Computed values

r²SCAN run on Cu (Fm-3m), in uniaxial strain normal to (100), lateral lattice held (remark: past the first instability in r2SCAN) finished: in-plane normal stress (along [010], at the highest stress, positive in tension) = 15.1 GPa, in-plane normal stress (perpendicular to [010] in the plane, at the highest stress, positive in tension) = 15.1 GPa, shortest Cu-Cu distance (among the unstrained crystal's neighbours, at the highest stress) = 2.53 Å, longest Cu-Cu distance (among the unstrained crystal's neighbours, at the highest stress) = 2.97 Å
r²SCAN run on cubic iridium (Ir) (Fm3̄m), in uniaxial strain normal to (111), lateral lattice held (remark: past the first instability in r2SCAN) finished: in-plane normal stress (along [1-10], at the highest stress, positive in tension) = 19.7 GPa, in-plane normal stress (perpendicular to [1-10] in the plane, at the highest stress, positive in tension) = 19.7 GPa, shortest Ir-Ir distance (among the unstrained crystal's neighbours, at the highest stress) = 2.72 Å, longest Ir-Ir distance (among the unstrained crystal's neighbours, at the highest stress) = 3.05 Å
r²SCAN run on hexagonal gallium(III) nitride (GaN) (P6₃mc), wurtzite structure, in uniaxial strain normal to (10-10), lateral lattice held finished: in-plane normal stress (along [-12-10], at the highest stress, positive in tension) = 9.00 GPa, in-plane normal stress (perpendicular to [-12-10] in the plane, at the highest stress, positive in tension) = 8.93 GPa, shortest Ga-N distance (among the unstrained crystal's neighbours, at the highest stress) = 1.98 Å, longest Ga-N distance (among the unstrained crystal's neighbours, at the highest stress) = 2.23 Å
r²SCAN run on InP (F-43m), in biaxial tension in (110), equal strains in the plane, free along its normal finished: in-plane normal stress (along [001], at the highest stress, positive in tension) = 11.8 GPa, in-plane normal stress (perpendicular to [001] in the plane, at the highest stress, positive in tension) = 11.9 GPa, shortest In-P distance (among the unstrained crystal's neighbours, at the highest stress) = 2.64 Å, longest In-P distance (among the unstrained crystal's neighbours, at the highest stress) = 3.02 Å
r²SCAN run on cubic carbon (C) (Fd3̄m), in uniaxial strain normal to (100), lateral lattice held (remark: past the first instability in r2SCAN) finished: in-plane normal stress (along [010], at the highest stress, positive in tension) = -20.9 GPa, in-plane normal stress (perpendicular to [010] in the plane, at the highest stress, positive in tension) = -20.9 GPa, shortest C-C distance (among the unstrained crystal's neighbours, at the highest stress) = 1.76 Å, longest C-C distance (among the unstrained crystal's neighbours, at the highest stress) = 1.76 Å
r²SCAN run on rhombohedral aluminum oxide (Al₂O₃) (R3̄c), corundum-type structure, in uniaxial strain normal to (10-10), lateral lattice held finished: in-plane normal stress (along [-12-10], at the highest stress, positive in tension) = 18.9 GPa, in-plane normal stress (perpendicular to [-12-10] in the plane, at the highest stress, positive in tension) = 7.23 GPa, shortest Al-O distance (among the unstrained crystal's neighbours, at the highest stress) = 1.85 Å, longest Al-O distance (among the unstrained crystal's neighbours, at the highest stress) = 2.30 Å
r²SCAN run on cubic ruthenium aluminide (RuAl) (Pm3̄m), in biaxial tension in (111), equal strains in the plane, free along its normal (remark: run without spin, though a magnetic state lies lower at the highest stress; past the first instability in r2SCAN) finished: in-plane normal stress (along [1-10], at the highest stress, positive in tension) = 37.2 GPa, in-plane normal stress (perpendicular to [1-10] in the plane, at the highest stress, positive in tension) = 37.2 GPa, shortest Ru-Al distance (among the unstrained crystal's neighbours, at the highest stress) = 2.41 Å, longest Ru-Al distance (among the unstrained crystal's neighbours, at the highest stress) = 3.03 Å, shortest Ru-Ru distance (among the unstrained crystal's neighbours, at the highest stress) = 3.33 Å, longest Ru-Ru distance (among the unstrained crystal's neighbours, at the highest stress) = 3.33 Å
r²SCAN run on MoSi2 (I4/mmm), C11b structure, in uniaxial strain normal to (110), lateral lattice held (remark: past the first instability in r2SCAN) finished: in-plane normal stress (along [001], at the highest stress, positive in tension) = 7.81 GPa, in-plane normal stress (perpendicular to [001] in the plane, at the highest stress, positive in tension) = 8.29 GPa, shortest Mo-Si distance (among the unstrained crystal's neighbours, at the highest stress) = 2.6 Å, longest Mo-Si distance (among the unstrained crystal's neighbours, at the highest stress) = 3.03 Å, shortest Si-Si distance (among the unstrained crystal's neighbours, at the highest stress) = 2.57 Å, longest Si-Si distance (among the unstrained crystal's neighbours, at the highest stress) = 3.05 Å
r²SCAN run on TiN (Fm-3m), in biaxial tension in (110), equal strains in the plane, free along its normal (remark: run without spin, though a magnetic state lies lower at the highest stress; past the first instability in r2SCAN) finished: in-plane normal stress (along [001], at the highest stress, positive in tension) = 45.9 GPa, in-plane normal stress (perpendicular to [001] in the plane, at the highest stress, positive in tension) = 76.5 GPa, shortest Ti-N distance (among the unstrained crystal's neighbours, at the highest stress) = 2.3 Å, longest Ti-N distance (among the unstrained crystal's neighbours, at the highest stress) = 2.62 Å
r²SCAN run on AlN (P63mc), wurtzite structure, in uniaxial strain normal to (10-10), lateral lattice held finished: in-plane normal stress (along [-12-10], at the highest stress, positive in tension) = 9.24 GPa, in-plane normal stress (perpendicular to [-12-10] in the plane, at the highest stress, positive in tension) = 11.6 GPa, shortest Al-N distance (among the unstrained crystal's neighbours, at the highest stress) = 1.92 Å, longest Al-N distance (among the unstrained crystal's neighbours, at the highest stress) = 2.20 Å
r²SCAN run on rhombohedral lithium tantalate (LiTaO₃) (R3c), LiNbO3-type structure, in biaxial tension in (10-10), equal strains in the plane, free along its normal (remark: past the first instability in r2SCAN) finished: in-plane normal stress (along [-12-10], at the highest stress, positive in tension) = 10.4 GPa, in-plane normal stress (perpendicular to [-12-10] in the plane, at the highest stress, positive in tension) = 16.4 GPa, shortest Li-O distance (among the unstrained crystal's neighbours, at the highest stress) = 2.09 Å, longest Li-O distance (among the unstrained crystal's neighbours, at the highest stress) = 2.72 Å, shortest Ta-O distance (among the unstrained crystal's neighbours, at the highest stress) = 1.87 Å, longest Ta-O distance (among the unstrained crystal's neighbours, at the highest stress) = 2.38 Å
r²SCAN run on hexagonal silicon nitride (Si₃N₄) (P6₃/m), β-Si3N4-type structure, in biaxial tension in (11-20), equal strains in the plane, free along its normal (remark: past the first instability in r2SCAN) finished: in-plane normal stress (along [0001], at the highest stress, positive in tension) = 51.3 GPa, in-plane normal stress (perpendicular to [0001] in the plane, at the highest stress, positive in tension) = 55.5 GPa, shortest Si-N distance (among the unstrained crystal's neighbours, at the highest stress) = 1.75 Å, longest Si-N distance (among the unstrained crystal's neighbours, at the highest stress) = 2.09 Å
r²SCAN run on rhombohedral LN (LiNbO₃) (R3c), LiNbO3-type structure, in uniaxial strain normal to (10-10), lateral lattice held finished: in-plane normal stress (along [-12-10], at the highest stress, positive in tension) = 3.05 GPa, in-plane normal stress (perpendicular to [-12-10] in the plane, at the highest stress, positive in tension) = 2.95 GPa